Calculated properties

Compound, Theory, Depth of the self-trapped electron's level [eV], Electron self-trapping energy [eV], Depth of the level of an electron self-trapped on Mo [eV]
α-disodium molybdate, r2SCAN, 2.06, 0.94, 2.06